{"compound": "FeO3Sb", "space_group": "P4mm", "method": "PBE+U", "net magnetic moment μ [μ_B/atom]": 0.00}
{"compound": "rhombohedral F3Fe", "space_group": "R-3c", "method": "r²SCAN+U+rVV10", "net magnetic moment μ [μ_B/atom]": 0.00}
{"compound": "FeMoO7V", "space_group": "Pm", "method": "DFT-PBE", "net magnetic moment μ [μ_B/atom]": 0.00}
{"compound": "RbB6H", "space_group": "Pm-3m", "method": "DFT-r2SCAN", "net magnetic moment μ [μ_B/atom]": 0.00}
{"compound": "orthorhombic AgCl2Cs", "method": "rev-vdW-DF2", "net magnetic moment μ [μ_B/atom]": 0.00}
{"compound": "C3U2W", "space_group": "P63/mmc", "method": "DFT-r2SCAN", "remark": "the magnetic order is undecided", "net magnetic moment μ [μ_B/atom]": 0.00}
{"compound": "BiBr2Cl", "space_group": "Imma", "method": "DFT-PBE", "net magnetic moment μ [μ_B/atom]": 0.00}
{"compound": "Br2OV", "space_group": "Imm2", "method": "HSE06+D3", "net magnetic moment μ [μ_B/atom]": 0.00}
{"compound": "C2Ta3W", "space_group": "P3m1", "method": "DFT-r2SCAN", "net magnetic moment μ [μ_B/atom]": 0.00}
{"compound": "B2CeFe", "space_group": "Pnma", "method": "DFT-r2SCAN", "net magnetic moment μ [μ_B/atom]": 0.00}
{"compound": "Cu2ZnTiS4", "space_group": "Pma2", "method": "DFT-r2SCAN", "net magnetic moment μ [μ_B/atom]": 0.00}
{"compound": "GaNiTi", "space_group": "P63/mmc", "method": "DFT-PBE", "net magnetic moment μ [μ_B/atom]": 0.00}
{"compound": "WF3", "space_group": "R-3c", "method": "DFT-HSE06", "net magnetic moment μ [μ_B/atom]": 0.00}
{"compound": "Mn2OPY", "space_group": "Cmcm", "method": "r²SCAN+rVV10", "net magnetic moment μ [μ_B/atom]": 0.14}
{"compound": "Rb2TlAgS2", "space_group": "C2", "method": "DFT-r2SCAN", "net magnetic moment μ [μ_B/atom]": 0.00}
{"compound": "BLi3O3", "space_group": "Pnma", "method": "r²SCAN+rVV10", "net magnetic moment μ [μ_B/atom]": 0.00}